Cd2Mg2STe3 (C2), Bi_Te center (site 2 of 2), 1/12 substitution by DFT (LDA) -> net spin moment of the cell 1 μB, largest spin moment on one atom 0.654 μB
CuPt-type AgPd, Cu_Pd center, 1/16 substitution by DFT (r2SCAN) -> density of states within about 0.4 eV of the Fermi level 0.411 states/eV per atom